DFT results

| Formula | Symmetry | System | Theory | Bader charge on Cl [e] | Cl Bader volume [Å3] |
|---|---|---|---|---|---|
| WN | Pm-3m | Cl trapped at a vacancy of N, Cl next to 4 W and 8 N | r2SCAN meta-GGA | -0.79 | 15.0 |